HfZrO4 [Pc], interstitial O next to interstitial O, polar orthorhombic phase, Hf and Zr in alternate (001) planes, charge -1, spin 1/2, about C1 symmetry, nucleus: Zr with 9 O at 2.04 to 2.82 Å, 2.1 Å from the atom with the most spin | HSE06 hybrid DFT (remark: this charge is never the stable one; the isotropic part is numerically unsure by about 3 MHz; the isotropic part lacks core polarization) | ⁹¹Zr principal hyperfine coupling constant of smallest magnitude 13.6 MHz | intermediate-magnitude principal value of the ⁹¹Zr hyperfine tensor 16.0 MHz | ⁹¹Zr principal hyperfine coupling constant of largest magnitude 16.3 MHz
monoclinic ZrO2, nitrogen–hydrogen complex (N_O–H_i), charge -1, spin 1/2, on the O site with 3 Zr at a mean 2.09 Å, about C1 symmetry, nucleus: Zr with 7 O at 2.09 to 2.27 Å, 3.3 Å from the atom with the most spin | HSE06 hybrid DFT (remark: hardly checked against measurements for such a metal; this charge is never the stable one; much of the isotropic part may be the PAW potential's error; the isotropic part is numerically unsure by about 3 MHz; the orbital term is left out, and may be large; the isotropic part lacks core polarization) | ⁹¹Zr principal hyperfine coupling constant of smallest magnitude 18.7 MHz | intermediate-magnitude principal value of the ⁹¹Zr hyperfine tensor 36.8 MHz | ⁹¹Zr principal hyperfine coupling constant of largest magnitude 40.3 MHz